alpha-aluminum oxide, hydrogen-magnesium pair (Hᵢ–Mg_Al), charge +2, spin 1, about C1 symmetry, nucleus: Al with 6 O at 1.83 to 2.01 Å, 1.99 Å from the atom with the most spin / DD-PBE0 on HSE06 geometries (remark: the isotropic part lacks core polarization) / isotropic component of the aluminum-27 hyperfine interaction: -13.0 MHz / axial hyperfine coupling constant b of ²⁷Al with A∥ = a + 2b: -0.52 MHz
wurtzite AlN [P63mc], vacancy of N, charge -2, spin 1/2, about Cs symmetry, nucleus: Al with 4 N at 1.86 to 1.90 Å, 5.24 Å from the atom with the most spin, mean of 2 alike / DD-PBE0 on HSE06 geometries (remark: the isotropic part lacks core polarization) / isotropic component of the aluminum-27 hyperfine interaction: 28.9 MHz / axial hyperfine coupling constant b of ²⁷Al with A∥ = a + 2b: 1.71 MHz